Simulation summary

Q: What does PBEsol give for O6RbTe2 (C2/m) (temperature: 300)?
A: The share of the heat-carrying phonons' scattering that is by four-phonon collisions at 300 K by the Boltzmann equation in PBEsol is 19.0 % and the free path beyond which half of the heat is carried at 300 K by the Boltzmann equation in PBEsol is 1.4 nm.